TiO2 (rutile), (111) thin film, in-plane strain 25% of that for lattice matching to RhO2, film space group C2/m by r²SCAN+rVV10 (remark: not checked against measurements; its symmetry isn't settled) -> strain energy relative to the stress-free cell 1.6 meV per formula unit, mean in-plane stress (positive if tensile) -1.1 GPa, strain imposed on the film's plane through the basal lattice constant (positive if tensile) -0.61 %, strain imposed on the film's plane through lattice constant c (positive if tensile) 1.14 %
gaseous ReO(OH), name: hydroxooxorhenium by ωB97M-V without VV10//ωB97X-D3(BJ) -> dipole moment 2.87 D